DFT results

low-density a-InGaZnO₄ model with ρ = 5.53 g·cm⁻³, Zn atom (bonded to 4 O; 3.28 Å from the defect) at an O vacancy (charge 0; the missing O was bonded to 2 In and 1 Ga; nearest metals In at 1.5 Å, In at 2.0 Å, Ga at 2.9 Å, Ga at 3.2 Å and In at 3.2 Å)
functional: r2SCAN meta-GGA
remark: not checked against measurements; a learned potential made the glass; with the core hole its sign may differ
initial-state Zn 1s core-level shift (CLS) from the mean Zn binding energy in the defect-free film: 0.55 eV
initial-state Zn 1s core-level binding energy shift relative to the same atom in the defect-free structure: 0.01 eV

SiO₂ (amorphous, dried, strained and exposed Si, free OH: 1.4/nm²), Ta atom (in C8H24N4Ta; bonded to 4 N, and to O of the surface) of reacted Ta(NMe2)5 (split into C8H24N4Ta (on O) and C2H6N (on Si)), coverage 0.69 × 10¹⁴ cm⁻²
functional: r2SCAN ΔSCF on r2SCAN+rVV10 geometries
remark: not checked against measurements; one small patch, and a learned potential made the glass; the surface is metastable, as it has a lower form; other products may be lower; less sure for a transition metal in a compound
core-level Ta 4f7/2 binding-energy shift (relative to Ta bonded to 5 N in gaseous Ta(NMe2)5): 0.82 eV
initial-state part of the Ta 4f7/2 shift (relative to Ta bonded to 5 N in gaseous Ta(NMe2)5): 1.31 eV
final-state (screening) part of the Ta 4f7/2 shift (relative to Ta bonded to 5 N in gaseous Ta(NMe2)5): -0.49 eV